DFT results

film of orthorhombic SrSn(010) on perovskite Ti₃AlN(111) | r²SCAN+rVV10 | work of separation: 1.57 J m⁻² | shortest nearest-neighbor distance across the interface: 2.92 Å | interfacial contact potential: -2.60 eV
film of β-Mo₂N(001) on orthorhombic Y₃Ge₅(001) | r²SCAN+rVV10 | work of separation: 3.39 J m⁻² | shortest nearest-neighbor distance across the interface: 2.53 Å | interfacial contact potential: -0.572 eV
Pm-3m ScAl3(110) on P42/mnm MgH2(110), fit 4 | r²SCAN+rVV10 (remark: this method failed a lab check: work of separation) | work of separation: 1.02 J m⁻²
film of hexagonal MoSe₂(0001) on cubic BN(110) | r²SCAN+rVV10 | work of separation: 0.341 J m⁻² | shortest nearest-neighbor distance across the interface: 3.27 Å | dipole potential step across the interface: 0.00537 eV
P63/mmc Hf(0001) on P42/nmc ZrO2(101) | r²SCAN+rVV10 (remark: this method failed a lab check: work of separation) | work of separation: 2.36 J m⁻²
film of orthorhombic PdSi(011) on orthorhombic InVO₄(011) | r²SCAN+rVV10 (remark: this method failed a lab check: work of separation) | work of separation: 1.58 J m⁻²
film of monoclinic SrBi₂O₄(100) on cuprite Cu₂O(110) | r²SCAN+rVV10 | work of separation: 0.948 J m⁻² | shortest nearest-neighbor distance across the interface: 1.89 Å | dipole potential step across the interface: -1.66 eV
film of L12 NbRh₃(111) on monoclinic NbSb₂(101̄) | r²SCAN+rVV10 | work of separation: 2.61 J m⁻² | shortest nearest-neighbor distance across the interface: 2.54 Å | interfacial contact potential: 0.194 eV
film of D8m V₅Si₃(100) on cubic YSe(100) | r²SCAN+rVV10 | work of separation: 2.08 J m⁻² | shortest nearest-neighbor distance across the interface: 2.47 Å | interfacial contact potential: 0.874 eV
film of hexagonal V₂AlC(0001) on orthorhombic Ag₂SO₄(001) | r²SCAN+rVV10 (remark: this method failed a lab check: work of separation) | work of separation: 2.55 J m⁻²
film of pyrochlore Gd₂Sn₂O₇(110) on cubic BaSnO₃(110) | r²SCAN+rVV10 | work of separation: 1.24 J m⁻² | shortest nearest-neighbor distance across the interface: 2.06 Å | dipole potential step across the interface: -0.766 eV
film of cubic Ba₃SnO(100) on hexagonal Ru(101̄0) | r²SCAN+rVV10 | work of separation: 2.36 J m⁻² | shortest nearest-neighbor distance across the interface: 2.64 Å | interfacial contact potential: -1.92 eV
film of bcc Mo(111) on rhombohedral Ti₂O₃(0001) | r²SCAN+rVV10 | work of separation: 2.79 J m⁻² | shortest nearest-neighbor distance across the interface: 2.15 Å | interfacial contact potential: 0.483 eV
film of oP₁₀-CrB₄(100) on hexagonal SrAgP(101̄2) | r²SCAN+rVV10 (remark: this method failed a lab check: work of separation) | work of separation: 3.03 J m⁻²
film of cubic C(100) on monoclinic BiVO₄(111̄), coincidence cell 3 | r²SCAN+rVV10 | work of separation: 1.07 J m⁻² | shortest nearest-neighbor distance across the interface: 1.39 Å | dipole potential step across the interface: 1.27 eV
film of WC-type ZrTe(101̄0) on B2 HoMg(100) | r²SCAN+rVV10 | work of separation: 1.75 J m⁻² | shortest nearest-neighbor distance across the interface: 3.07 Å | interfacial contact potential: 1.51 eV